{"compound": "KLiTe", "space_group": "P4/nmm", "method": "r²SCAN+rVV10", "computed band gap [eV]": 3.1}
{"compound": "Ga₂ZnS₄", "space_group": "P4̄2m, No. 111", "system": "aluminum on the zinc site (AlZn), growth conditions giving the lowest defect formation energy", "method": "r²SCAN with HSE06 band edges", "formation energy with Fermi level at valence band top (charge +1) [eV]": -1.75, "formation energy with Fermi level at valence band top (charge 0) [eV]": 1.38, "formation energy with Fermi level at valence band top (charge -1) [eV]": 4.67}